DFT results

Q: What does r2SCAN+rVV10 give for the etch step (*Si)2(*SiBr)SiBr + H2O(g) + H2O(g) → (*Si)2(*SiBr)Si(OH) + HBr(g) + H2O(g) (H2O replacing Br, with a second H2O as the proton's relay) on Br-terminated Si(100)-(2×1) (one Br per dimer atom) (1.18 nm² cell)?
A: The dipole moment change Δμz per cell (z pointing out of the surface, after minus before the step, any volatile product removed) is 0.00 e Å.

Task: estimate the r2SCAN+rVV10 result for the etch step (*Ge)(*GeH)2GeH → the surface without it + GeH2(g) (GeH2 leaving, with its neighbour's H) on hydrogen-terminated germanium (110) with one Ge-H bond per top-layer atom (1.36 nm² cell) (remark: the saddle covers only part of the step).
Answer: change Δp in the outward component of the cell's electric dipole moment from the starting surface to the activated complex 0.03 e Å and Hirshfeld partial charge on the reacting hydrogen in the transition state -0.10 e